DFT results

crystal	space group	theory	remark	average volume per atom [Å³/atom]
Ta-Mo compound Ta2Mo	P4/mmm	MACE-MPA-0 (machine-learned potential)	-	17.4
Ti-Nb-Ni compound Ti2NbNi	Cmmm	PBEsol	doubtful: it relaxed to a cell whose proportions differ from the given one's by over 8%	14.9